crystal  space group  method  theoretical maximum solar cell efficiency for a film 100 nm thick [%]
Mg3 Se1 Te2  Cc  r2SCAN with independent particles and G0W0's gap  0.0
Mg2 Mn1 O6 W1  R3  an independent-particle absorption spectrum (r2SCAN+U)  10.0
As2 Cu3 O8  P-1  an independent-particle absorption spectrum (r2SCAN+U)  10.4